First-principles data

transition-state theory on r2SCAN+rVV10 (no better than guessing on published processes) predicts that the initial uptake of Mo(C6H6)2 after the inhibitor bis(dimethylamino)dimethylsilane (100 Pa; a layer with a one-molecule gap in each cell wherever it stays) on bare TiN(100) vs. amorphous SiO₂ (4.1 OH nm⁻²) (precursor pressure at the surface 10 Pa) (remark: this method missed its lab check on sticking probabilities; first steps on ideal surfaces, not a film's selectivity; one patch of a glass that a learned potential made; the limits are for a further step that takes 1 s or no time; the slab has a lower form; this approach missed its lab check on selectivity; uptake on SiO2 is rough; uptake on TiN(100) is rough) has a lower bound on log₁₀(r_TiN(100)/r_SiO₂) at 350 °C of 8.7 and an upper end of the estimated range of log10 of the TiN(100)-to-SiO₂ uptake rate ratio at 350 °C of 9.9.

HISS gives oxygen-vacancy–nitrogen complex near the interface of an amorphous HfO₂ film on amorphous InGaZn₄O₇ (2.7 Å deep in a-InGaZn₄O₇, measured from interface 1) (remark: one site in one model; not checked against measurements) an energy required to remove the N atom to a free neutral atom at fixed defect charge +1 of 3.40 eV and an energy required to remove the N atom to a free neutral atom at fixed defect charge 0 of 4.35 eV.

DFT-HSE06 gives oxygen-vacancy–nitrogen complex near the interface of an amorphous HfO₂ film on amorphous In₃GaZn₂O₈ (0.0 Å deep in a-HfO₂, measured from interface 2) (remark: one site in one model; includes a wider rearrangement of the stack; a lower structure may be missing; not checked against measurements) a reaction energy of passivation with N₂ as the atomic reservoir, EF at midgap of amorphous In₃GaZn₂O₈ (negative if exothermic) of 2.28 eV and a reaction energy of passivation by NH₃ with release of 3/2 H₂, Fermi level at midgap of amorphous In₃GaZn₂O₈ (negative = exothermic) of 3.40 eV.

r2SCAN+rVV10 predicts that w-AlN:B with B at 25% of cation sites, filling adjacent (0001) cation layers successively (zero stress, Al₃₆B₁₂N₄₈ supercell, lowest-energy unconstrained polarization switching path found for 48 formula units) has a VTS per cation of 20.06 Å³, an axial ratio c/a at the transition state of 1.558 and a calculated electronic band gap (at the transition state) of 3.99 eV.

RPBE-D3(0) on r2SCAN+rVV10 geometries predicts that an isolated Se atom on suspended pristine monolayer h-BN (remark: r2SCAN+rVV10 missed the one such barrier measured; bonds of the sheet break open; the atom probably desorbs more easily than it passes; partly strain, at r2SCAN+rVV10's lattice constant) has a through-sheet diffusion barrier measured from the landing position of 7.04 eV.

LAK on r2SCAN geometries gives a Zn atom (bonded to 4 O; to 5 O without the defect; 3.51 Å from the defect) at interstitial H (charge +1; as a hydroxyl; nearest metals Zn at 2.2 Å, Zn at 2.3 Å, In at 2.4 Å, Zn at 2.8 Å and In at 2.9 Å) in amorphous In-Zn oxide (In:Zn = 1:1) (remark: such values missed their lab check; a learned potential made the glass) a nuclear quadrupole coupling constant C_Q of ⁶⁷Zn of 24.7 MHz.

RPBE//rev-vdW-DF2 gives the elementary step acac* + CH₃OH* -> Hacac* + CH₃O* on the Rh(111) surface (Hacac: acetylacetone (enol), acac: acetylacetonate) (remark: not checked against measurements) an energy change of the surface reaction, each species adsorbed on its own of 0.11 eV.

transition-state theory on rev-vdW-DF2//r2SCAN+rVV10 (no better than guessing on published processes) gives the initial uptake of GaCl3 after the inhibitor aniline (100 Pa; a full layer wherever it stays) on pristine Mo(110) compared to a-SiO₂ with a surface OH density of 4.1 per nm² (precursor pressure at the surface 10 Pa) (remark: this method missed its lab check on sticking probabilities; first steps on ideal surfaces, not a film's selectivity; one patch of a glass that a learned potential made; the limits are for a further step that takes 1 s or no time; the slab has a lower form; this approach missed its lab check on selectivity; uptake on Mo(110) is rough) a lower limit of log_10[R_uptake(Mo(110))/R_uptake(SiO₂)] at 150 °C of -6.1, a lower limit of log_10[R_uptake(Mo(110))/R_uptake(SiO₂)] at 250 °C of -7.5, a lower limit of log_10[R_uptake(Mo(110))/R_uptake(SiO₂)] at 350 °C of -8.1, a log10(uptake rate on Mo(110) / uptake rate on SiO₂) at 150 °C, upper limit of 1.0, a log10(uptake rate on Mo(110) / uptake rate on SiO₂) at 250 °C, upper limit of 1.5 and a log10(uptake rate on Mo(110) / uptake rate on SiO₂) at 350 °C, upper limit of 2.0.